crystal & functional & remark & activation barrier from the separately adsorbed reactants [eV] \\
\hline
cyclo[C(CC)CCHCCHCH]* + O* → cyclo[C(CC)CCCCHCH]* + OH* on Ru(10-11) & optB88-vdW//rev-vdW-DF2 & the same calculation in rev-vdW-DF2 missed its lab check & 1.64 \\
reaction Mo((CH3)3CN)2Cl2* + Zn(C2H5)2* → Mo((CH3)3CN)2Cl* + Zn(C2H5)2Cl* on Mo(110) & optB88-vdW//rev-vdW-DF2 & the same calculation in rev-vdW-DF2 missed its lab check; close to its periodic image, so may depend on the cell's size; the barrier may be far too high, as the path may not begin at the reactant's lowest pose; only an estimate, as no saddle converged; a reactant or product has no intact minimum & 1.24 \\